Formula	Space group	Theory	Resistivity at 300 K [μΩ cm]
Ba2Zn	I4/mcm	r2SCAN	64
CaRh2GaSi	I4mm	PBEsol	14
Ru₂NiAl₃	No. 65	PBEsol	5
Sr₂Ir₂InSi	No. 99	PBEsol	36